First-principles data

* dissociation of adsorbed TaNBr$_2$ into adsorbed TaBr$_2$ and adsorbed N on the N-terminated (10-11) surface of ε-TaN: rev-vdW-DF2 (remark: this method puts whole depositions too far uphill) reaction energy at infinite separation of the adsorbed species 1.17 eV